Computed values

Within ωB97X-D3(BJ), gaseous In(vinyl)3 (name: trivinylindium) is found to have a distance from central In to ligand C of 2.128 Å and a θ_C-In-C of 120 deg. Within ωB97X-D3(BJ), gaseous InMe2(NC4H8)⁺ (doublet, cation of: dimethyl(pyrrolidino)indium) is found to have a distance from central In to ligand C of 2.099 Å, an In–N separation of 2.268 Å, a θ_C-In-C of 156 deg and a C–In–N angle of 102 deg. Within ωB97X-D3(BJ), gaseous InMe(OtBu)⁺ (singlet, cation of: (tert-butoxo)(methyl)indium) is found to have a distance from central In to ligand C of 2.074 Å, an In–O separation of 1.895 Å and a C–In–O angle of 174 deg. Within PBE0-D3(BJ), gaseous [InMe2F]2 is found to have an In-C internuclear separation (center-ligand) of 2.131 Å, an In-F internuclear separation (center-ligand) of 2.156 Å, an intrinsic atomic orbital partial charge on the central indium of 1.18 e, a q_Bader(In), central atom of 1.49 e and a through-space distance between the two central atoms of 3.379 Å. gaseous InMe2(OCH2CF3) (name: dimethyl(2,2,2-trifluoroethoxo)indium) was studied in ωB97X-D3(BJ), where its distance from central In to ligand C equals 2.128 Å, its In–O separation equals 2.040 Å, its θ_C-In-C equals 141 deg, its minimum bond angle θ(C–In–O) equals 108 deg and its widest angle at indium between In–C and In–O bonds equals 111 deg. the transition state of the gas-phase protolysis In(CH3)3 + CH3OH → In(CH3O)(CH3)2 + CH4 (singlet path) was studied in ωB97X-D3(BJ), where its length of the breaking In–C bond equals 2.42 Å, its MBO(In–C) for the breaking bond equals 0.53, its length of the breaking H–O bond equals 1.22 Å, its MBO(H–O) for the breaking bond equals 0.46, its In-O distance (forming bond) equals 2.21 Å and its Mayer bond order of the incipient In···O bond equals 0.40. Within ωB97X-D3(BJ), InF3 + Al(CH3)3 → In(CH3)F2 + Al(CH3)2F (gas-phase ligand exchange) is found to have a r(In–C) for the bond formed in the first product of 2.11 Å, a Mayer bond order of the first product's new indium–carbon bond of 1.10, a charge on In in the first product from Hirshfeld population analysis of 0.81 e, a length of the newly formed Al–F bond in the second product of 1.67 Å, a Mayer bond order (MBO) of the newly formed Al–F bond in the second product of 1.06 and an Al Hirshfeld charge (product 2) of 0.65 e. Within ωB97X-D3(BJ), gaseous In(CF3)⁺ (doublet, cation of: (trifluoromethyl)indium) is found to have an In–C separation of 2.799 Å. Within ωB97X-D3(BJ), gaseous InMe(NCO)⁻ (singlet, anion of: (isocyanato)(methyl)indium) is found to have a distance from central In to ligand C of 2.263 Å, an In–N separation of 2.265 Å and a C–In–N angle of 91 deg. gaseous InMe2(hfac) (hfac: hexafluoroacetylacetonato) was studied in PBE0-D3(BJ), where its In-C internuclear separation (center-ligand) equals 2.127 Å, its In-O internuclear separation (center-ligand) equals 2.216 Å, its intrinsic atomic orbital partial charge on the central indium equals 1.12 e and its q_Bader(In), central atom equals 1.46 e. Within ωB97X-D3(BJ), gaseous InMe(OH)2 (name: dihydroxo(methyl)indium) is found to have an In–C separation of 2.114 Å, a distance from central In to ligand O of 1.990 Å, a C–In–O angle of 124 deg and a θ_O-In-O of 112 deg. gaseous InMe2(NCO)⁻ (doublet, anion of: (isocyanato)dimethylindium) was studied in ωB97X-D3(BJ), where its distance from central In to ligand C equals 2.209 Å, its In–N separation equals 2.197 Å, its θ_C-In-C equals 114 deg and its C–In–N angle equals 102 deg. gaseous InMeCl2 (name: dichloro(methyl)indium) was studied in ωB97X-D3(BJ), where its In–C separation equals 2.117 Å, its distance from central In to ligand Cl equals 2.313 Å, its C–In–Cl angle equals 124 deg and its θ_Cl-In-Cl equals 111 deg. Within ωB97X-D3(BJ), gaseous InMe2(SiMe3)⁻ (doublet, anion of: dimethyl(trimethylsilyl)indium) is found to have a distance from central In to ligand C of 2.224 Å, an In–Si separation of 2.582 Å, a θ_C-In-C of 108 deg, a minimum bond angle θ(C–In–Si) of 110 deg and a widest angle at indium between In–C and In–Si bonds of 111 deg. Within ωB97X-D3(BJ), the gas-phase ligand exchange In(CH3)3 + SiH(CH3)3 → InH(CH3)2 + Si(CH3)4 is found to have an internuclear separation of the reacting In–C bond in the first reactant of 2.15 Å, a MBO of the reacting In–C bond in reactant 1 of 1.03, a Hirshfeld partial charge on the In atom of the first reactant of 0.60 e, a bond distance d(Si–H) (reactant 2, reacting bond) of 1.49 Å, a Mayer bond order of the reacting Si-H bond in the second reactant of 0.94 and a Hirshfeld (stockholder) charge of silicon in the second reactant of 0.36 e. Within ωB97X-D3(BJ), gaseous InPhCl2 (name: dichloro(phenyl)indium) is found to have a distance from central In to ligand C of 2.095 Å, a distance from central In to ligand Cl of 2.310 Å, a C–In–Cl angle of 123 deg and a θ_Cl-In-Cl of 114 deg. Within ωB97X-D3(BJ), gaseous InMe2(OSiH3)⁻ (doublet, anion of: dimethyl(siloxo)indium) is found to have a distance from central In to ligand C of 2.216 Å, an In–O separation of 2.130 Å, a θ_C-In-C of 114 deg, a minimum bond angle θ(C–In–O) of 101 deg and a widest angle at indium between In–C and In–O bonds of 102 deg. gaseous [InMe2(SMe)]2 was studied in PBE0-D3(BJ), where its In-C internuclear separation (center-ligand) equals 2.152 Å, its shortest In-S distance, centre to ligand equals 2.595 Å, its longest In–S coordination distance at the In center equals 2.607 Å, its intrinsic atomic orbital partial charge on the central indium equals 0.79 e, its q_Bader(In), central atom equals 1.26 e and its through-space distance between the two central atoms equals 3.583 Å. gaseous InMe2(NEtMe) was studied in PBE0-D3(BJ), where its In-C internuclear separation (center-ligand) equals 2.149 Å, its In-N internuclear separation (center-ligand) equals 2.036 Å, its intrinsic atomic orbital partial charge on the central indium equals 0.97 e and its q_Bader(In), central atom equals 1.32 e. Within ωB97X-D3(BJ), gaseous InMe(OtBu) (name: (tert-butoxo)(methyl)indium) is found to have a distance from central In to ligand C of 2.184 Å, an In–O separation of 2.009 Å and a C–In–O angle of 109 deg. gaseous InMe2(SiMe3)⁺ (doublet, cation of: dimethyl(trimethylsilyl)indium) was studied in ωB97X-D3(BJ), where its distance from central In to ligand C equals 2.109 Å, its In–Si separation equals 2.803 Å, its θ_C-In-C equals 154 deg and its C–In–Si angle equals 103 deg. gaseous In(allyl) was studied in PBE0-D3(BJ), where its In-C internuclear separation (center-ligand) equals 2.539 Å, its intrinsic atomic orbital partial charge on the central indium equals 0.36 e and its q_Bader(In), central atom equals 0.52 e. Within PBE0-D3(BJ), gaseous InEt2 is found to have an In-C internuclear separation (center-ligand) of 2.220 Å, an intrinsic atomic orbital partial charge on the central indium of 0.57 e and a q_Bader(In), central atom of 0.73 e. Within ωB97X-D3(BJ), gaseous InMe2(NHMe)⁺ (doublet, cation of: dimethyl(methylamido)indium) is found to have a distance from central In to ligand C of 2.094 Å, an In–N separation of 2.324 Å, a θ_C-In-C of 159 deg and a C–In–N angle of 100 deg.